Calculated properties

FrY(BH4)4 in I41/a by r²SCAN shifted to the HSE06 gap => direct absorption onset at α = 1 μm⁻¹ 7.46 eV, calculated optical absorption onset relative to Eg 0.02 eV, direct absorption onset at α = 10 μm⁻¹ 7.56 eV, direct absorption coefficient at 589 nm 0.00 per μm, limiting efficiency of a 0.5-micrometre-thick solar cell based on the direct absorption spectrum 0.0 %
Co3N in P6322 by r²SCAN (remark: metallic, and in good metals electrons carry most of the heat) => bulk/shear modulus ratio 2.12, speed of sound (longitudinal) 6.35 km s⁻¹, transverse wave speed cT 3.42 km s⁻¹, mean sound speed 3.82 km s⁻¹, TD 533 K, minimum lattice thermal conductivity 1.6 W/m-K